DFT results

We ran r²SCAN on HfTiSi2O8 (I-4m2) (evaluated at temperature T = 600 K) and found that its lattice thermal conductivity is 5.1 W/(m K), its isotopically pure lattice thermal conductivity is 5.2 W/(m K), its lattice thermal conductivity in 100 nm grains is 4.3 W/(m K), its lattice thermal diffusivity is 1.5 mm²/s, its isochoric heat capacity is 3.53 MJ/(m³ K) and its heat capacity weighted anharmonic linewidth percent of frequency is 3.2.

When electron transport in bismuth disulfide (C2/m) is calculated with HSE06 + SOC, the Seebeck coefficient at 300 K (doping 1e+18 per cm³) is -407 μV/K, the Seebeck coefficient at 300 K (doping 1e+19 per cm³) is -222 μV/K, the Seebeck coefficient at 300 K (doping 1e+20 per cm³) is -104 μV/K and the Seebeck coefficient at 300 K (doping 1e+21 per cm³) is -45 μV/K.

We ran r²SCAN+rVV10 and r²SCAN on ZnBeTe2 (Cm) (remark: signs depend on the cell's orientation) and found that its piezoelectric strain coefficient (d31) is 0.8 pC/N, its piezoelectric strain coefficient (d32) is -0.4 pC/N, its piezoelectric strain coefficient (d33) is -0.2 pC/N and its piezoelectric strain coefficient (d35) is 0.3 pC/N.

When electron transport in PZT 50/50 (Cm) is calculated with r²SCAN + SOC, the highest power factor over relaxation time (with a coefficient of at least 100 microvolt per K, 300 K) is 8.8 ×10¹⁰ W/(m K² s).

We ran r²SCAN on InGa3O6 (Cm) (at 300 K) and found that its median speed (heat carriers along the worst direction) is 1.6 km/s and its median lifetime (heat carriers along the worst direction) is 5.6 ps.

We ran HSE06 + SOC on p-type transport in C6H12CaO14P2 (P-1) (remark: The holes are so heavy that they may hop rather than move in bands, which the calculation assumes) and found that its Seebeck coefficient at 600 K (doping 1e+18 per cm³) is 806 μV/K, its Seebeck coefficient at 600 K (doping 1e+19 per cm³) is 608 μV/K, its Seebeck coefficient at 600 K (doping 1e+20 per cm³) is 409 μV/K and its Seebeck coefficient at 600 K (doping 1e+21 per cm³) is 205 μV/K.

When Zr3SnO8 (I-42m) is calculated with r²SCAN, the electronic permittivity is 4.94, the ionic permittivity is 60.4, the refractive index is 2.22, the birefringence is 0.107, the reflectance below the gap is 0.144 and the electronic polarisability is 18.5 Å³ per formula unit.

We ran r²SCAN+rVV10 on NdSe2 (P21/c) (at 600 K) and found that its frequency below which heat is carried (50%) is 48 cm-1 and its frequency below which heat is carried (90%) is 119 cm-1.

We ran r²SCAN on yttrium metaphosphate (Cc) and found that its highest polar longitudinal frequency is 1327 cm-1.

We ran r²SCAN+U and HSE06 on Pr2CoTiO6 (P2_1/c) and found that its electronic permittivity is 4.80, its ionic permittivity is 19.1, its refractive index is 2.19, its birefringence is 0.027, its reflectance below the gap is 0.139 and its electronic polarisability is 16.3 Å³ per formula unit.

When A7 P (R-3m) (at 300 K) is calculated with r²SCAN+rVV10, the median speed (heat carriers along the best direction) is 2.9 km/s and the median lifetime (heat carriers along the best direction) is 6.7 ps.

When tetragonal spinel copper manganite is calculated with r²SCAN+U, the percent change of axes for 1 percent of volume (a) is 0.28 and the percent change of axes for 1 percent of volume (c) is 0.44.